Computed values

crystal  space group  case  theory  remark  result
Mo4TaTiW2  No. 166  +1% (0001) biaxial strain  EAM (force field)  -  strain energy 4.216 meV per atom; direction-averaged in-plane stress σip (positive for tension) 4.166 GPa
B2NP  No. 156  +2% (11-20) biaxial strain  GFN1-xTB (tight binding)  -  strain energy 12.13 meV per atom; direction-averaged in-plane stress σip (positive for tension) 10.34 GPa
GeN4Si2  No. 9  -0.5% (010) biaxial strain  GGA-PBE  -  strain energy 0.941 meV per atom; direction-averaged in-plane stress σip (positive for tension) -2.403 GPa
ordered Ge1.5Si1.5N4  No. 6  uniaxial strain ε = +1% along [001]  GGA-PBE  -  strain energy 0.861 meV per atom; σ (uniaxial, tension positive) 2.496 GPa
PbSe2Zn  -  two-dimensional structure, +3% equibiaxial in-plane strain  GGA-PBE  -  strain energy 13.97 meV per atom; mean in-plane stress (σxx + σyy)/2 (negative in compression) 2.003 N/m
CuOTeV  No. 129  +0.5% (001) biaxial strain  MACE-MPA-0 (machine-learned potential)  -  strain energy 0.301 meV per atom; direction-averaged in-plane stress σip (positive for tension) 0.569 GPa
wurtzite ZnO  P63mc  -0.75% uniaxial strain along [11-20]  GGA-PBEsol  -  strain energy 0.215 meV per atom; σ (uniaxial, tension positive) -0.859 GPa
CsPbBr2Cl  P4/mmm  +2% biaxial strain in the (110) plane  PET-MAD-S 1.6 (machine-learned potential)  -  strain energy 3.099 meV per atom; direction-averaged in-plane stress σip (positive for tension) 0.600 GPa
rock-salt sodium fluoride  No. 225  +1% (111) biaxial strain  GGA-PBE  -  strain energy 0.442 meV per atom; direction-averaged in-plane stress σip (positive for tension) 0.875 GPa
CRe2SiY  No. 63  uniaxial strain ε = +1% along [001]  SevenNet-0 (machine-learned potential)  -  strain energy 0.598 meV per atom; σ (uniaxial, tension positive) 1.175 GPa
AsIn6P5  No. 21  -2.4% (001) biaxial strain  GFN1-xTB (tight binding)  -  strain energy 7.282 meV per atom; direction-averaged in-plane stress σip (positive for tension) -1.833 GPa
ordered Mg0.5Hg0.5Se  No. 160  +2% biaxial (10-10) strain at constant perpendicular cell length  LDA  -  strain energy 7.324 meV per atom; direction-averaged in-plane stress σip (positive for tension) 2.152 GPa
Al2Ga3InN3P3  No. 157  +3% (11-20) biaxial strain  GGA-PBE  -  strain energy 16.21 meV per atom; direction-averaged in-plane stress σip (positive for tension) 5.597 GPa
CoFe2Ni  No. 99  uniaxial strain ε = +1.5% along [100]  GGA-PBEsol  doubtful  strain energy 0.689 meV per atom
Bi4SnTe7  No. 164  -1.5% (0001) biaxial strain  LDA  -  strain energy 3.317 meV per atom; direction-averaged in-plane stress σip (positive for tension) -1.119 GPa
HfSSe  No. 156  +0.5% (0001) biaxial strain  vdW-DF  -  strain energy 0.537 meV per atom; direction-averaged in-plane stress σip (positive for tension) 0.662 GPa